DFT results

delafossite CuInO2 (R-3m) by PBEsol+U => theoretical largest gap near E_F 0.442 eV, theoretical energy of the lowest unoccupied state relative to the highest occupied state 0.442 eV